Simulation summary

formula	functional	remark	thermochemical reaction threshold ΔE(0 K) [eV]
the gas-phase dissociative ionization e⁻ + SiMe(CF3) → Si(CF3) + CH3⁺ + 2 e⁻	ωB97M-V//ωB97X-D3(BJ)	not checked against measurements	13.09
gas-phase ion-pair formation e⁻ + BMe2(OAc) → BMe(OAc)⁺ + CH3⁻ + e⁻	r2SCAN-D4//ωB97X-D3(BJ)	not checked against measurements	9.93